compound; symmetry; method; result
ordered In0.5Al0.5P0.5As0.5; Pmm2; GW (G0W0@LDA); calculated bandgap 1.26 eV
Cd2SO; P4/mmm; r²SCAN; "mass density 6.702 g/cm3; nearest-neighbor distance averaged over all atoms 2.525 Å; lattice parameter a 3.659 Å; cell length c 5.050 Å; mean distance d_avg of the 6 nearest atoms from the Cd site 2.567 Å"